Calculated properties

Formula; Space group; System; Method; Remark; Result
AlI3* → AlI2* + I* on Al/Ni-terminated NiAl(110) with 1.2 iPr-amd per nm²; -; 1.64 nm² cell, iPr-amd: N,N'-diisopropylacetamidinate; harmonic transition-state theory on r²SCAN+rVV10//rev-vdW-DF2; "the same calculation in rev-vdW-DF2 missed its lab check on clean surfaces' barriers; no saddle was found on the path; may be too fast, as any rise to the separated fragments isn't counted"; common logarithm of the reaction probability per surface collision from the gas phase at 300 °C, layer blocking not included 0.0
wurtzite AlN; P63mc; Co on Al's site, charge +1, spin 5/2, about C3v symmetry, nucleus: Al with 4 N at 1.88 to 1.92 Å, 3.13 Å from the atom with the most spin, mean of 6 alike; DD-PBE0 on HSE06 geometries; -; "²⁷Al C_Q 3.89 MHz; Voronoi spin population of the atom 0.012 electrons"
SiO2/relaxed Si0.25Ge0.75(001); -; "Ge atom (bonded to 2 Si at 2.45 to 2.46 Å and 1 Ge at 2.54 Å; 0.0 Å from the defect's centre; 0.7 Å into the Si0.25Ge0.75 from the interface) at a Ge dangling bond (backed by two Si and one Ge) (charge -1; 0.7 Å into the Si0.25Ge0.75 from the interface) in a stack"; HSE06 ΔSCF; "atoms' shifts narrowly missed their lab check; one small model of the interface; the alloy is an ordered stand-in"; Ge 2p binding energy shift referenced to the average in the interior of defect-free Si0.25Ge0.75 -1.18 eV
amorphous La2O3 with one added Ba atom; -; +2 charge state, average over supercells; DD-PBE0 on r²SCAN geometries; "not checked against measurements; a learned potential made the glass; the glass settles at the lowest site, which raises the barrier; a lower path may be missing"; ΔE‡ for 10 Å migration from the lowest-energy site 4.32 eV
non-crystalline Ga-Zn oxide of metal composition Ga:Zn = 5:1; -; O atom (bonded to 3 Ga at 1.84 to 2.03 Å) (the higher in coupling of 2 such), pristine, quenched model 4; DFT (r2SCAN); "such values missed their lab check; a learned potential made the glass"; "oxygen-17 quadrupolar coupling C_Q 5.45 MHz; quadrupolar asymmetry 0.30"
ZnS(110) (B3 structure) with a partially dissociated H2S layer (1:1 with surface Zn, one-third present as SH + H); -; "band of the S-H stretch of weakly hydrogen-bonded SH2 bonded to Zn (the lower in wavenumber of 2 such; one mode per cell) at the reacting site after the step S-H* + MoO2Cl2 → S-MoO2Cl* + HCl, 1.2 nm² supercell"; DFT (PBEsol); the product may have lower forms; harmonic vibrational wavenumber ν̃ 2138 cm^-1
Ge dangling bond back-bonded to three Ge atoms near the GeO2/Ge(001) interface; -; 1.5 Å into the Ge from interface 2, total charge 0, reaction: Ge• + HF → Ge-F + H; HISS; "one path at one site in one model; the released atom ends up bonded, not free; not checked against measurements"; "relative energy of the initial state (zero: separated neutral dangling bond and HF gas molecule) -0.15 eV; E_TS − E(DB⁰) − E(HF, gas) 1.65 eV; relative energy of the final state (zero: separated neutral dangling bond and HF gas molecule) 1.03 eV"
Nb3Al; Pm-3n; free-standing 1.76 nm thick (100) film, 13 atomic layers, both faces Al/Nb-terminated, 300 K, current along the more conductive in-plane <100> axis; PBEsol on rescaled r²SCAN geometries; "not checked against measurements; functionals differ widely on its moments"; "ballistic electrical conductance per unit width with a rigid -0.2 eV shift of the Fermi level 10.4 G₀/nm; ballistic electrical conductance per unit width with a rigid -0.1 eV shift of the Fermi level 9.77 G₀/nm; ballistic electrical conductance per unit width with a rigid +0.1 eV shift of the Fermi level 10.7 G₀/nm; ballistic electrical conductance per unit width with a rigid +0.2 eV shift of the Fermi level 10.8 G₀/nm"